Simulation summary

crystal  system  functional  remark  result
interstitial O near the interface of amorphous Al2O3 on amorphous InGa3Zn2O8  6.4 Å into the amorphous InGa3Zn2O8 from interface 2, bonded to 1 O at charge +2, bonded to 1 Ga + 2 In + 1 Zn at charge -2  TASK  one site in one model; the glass itself may hold the carrier; the same calculation in HSE06 missed its lab check  thermodynamic transition level ε(+2/+1) relative to the valence band maximum of amorphous InGa$_3$Zn$_2$O$_8$ 0.30 eV
V_O + S near the interface of a-HfO$_2$ on a-InGa$_3$Zn$_2$O$_8$  0.2 Å deep in a-HfO$_2$, measured from interface 1  HISS  one site in one model; a metastable level in HSE06; includes a wider rearrangement of the stack; its depth differs with its charge; the same calculation in HSE06 missed its lab check  thermodynamic transition level ε(+3/+2) relative to the valence band maximum of amorphous InGa$_3$Zn$_2$O$_8$ 2.37 eV